Calculated properties

| compound | symmetry | system | functional | remark | result |
|---|---|---|---|---|---|
| w-AlN | - | Li_Al–Zn_Al pair, most stable configuration of each charge state | HSE06 | not checked against measurements | relaxation volume (charge -1, Fermi level at the valence band top) 8.2 Å³; relaxation volume (charge -1, Fermi level at the conduction band bottom) 1.2 Å³; slope of the formation energy with tensile biaxial strain in the (001) plane (charge -1, Fermi level at the valence band top) -300 meV/%; slope of the formation energy with tensile strain under uniaxial stress along [100] (charge -1, Fermi level at the valence band top, minimum over orientations) -126 meV/%; slope of the formation energy with tensile strain under uniaxial stress along [100] (charge -1, Fermi level at the valence band top, maximum over orientations) -97 meV/% |
| beta-Ga2O3 | C2/m | Ti on Ga's site next to interstitial H, charge +1, spin 1/2, on the Ga site with 6 O at a mean 2.00 Å, about C1 symmetry, nucleus: Ga with 4 O at 1.83 to 1.87 Å, 3.42 Å from the atom with the most spin | r²SCAN on HSE06 geometries | the isotropic part lacks core polarization; in a test radical the isotropic part was over 25% off the all-electron value | isotropic ⁶⁹Ga hyperfine coupling a 27.5 MHz; axial ⁶⁹Ga hyperfine coupling b (A∥ = a + 2b) 0.91 MHz |